| Crystal | Space group | System | Theory | Remark | Work function Φ [eV] |
|---|---|---|---|---|---|
| MoReS<sub>4</sub> | C2/m | sheet, 2 layers | rev-vdW-DF2 | - | 5.9 |
| ordered Ba<sub>0.5</sub>Ca<sub>0.5</sub>F | R-3m | (10-10) face, 3.8 Å film | DFT-PBEsol | - | 2.5 |
| Z-phase TaCrN | - | (1 0 1) face, 11.1 Å film | TM | - | 4.6 |
| PuMn<sub>2</sub>Si<sub>2</sub> | I4/mmm | (1 0 0) face, 3.8 Å film | DFT-r2SCAN | doubtful | 3.5 |
| RbCoBiCl<sub>6</sub> | P312 | (11-20) face, 13.4 Å film | DFT (LDA) | - | 5.4 |
| SrMgCu2Ga2 | P-3m1 | (11-20) surface, 8.5 Å film | SG4 | - | 3.6 |
| SrMgCu<sub>2</sub>Zn<sub>2</sub> | P-3m1 | (11-20) face, 6.4 Å film | DFT-r2SCAN | - | 3.5 |
| SrNi<sub>2</sub>In<sub>2</sub> | - | (001) film, about 10 Å thick (on the ordered crystal's own axes), with Sn for the outermost In | DFT-PBEsol | - | 4.4 |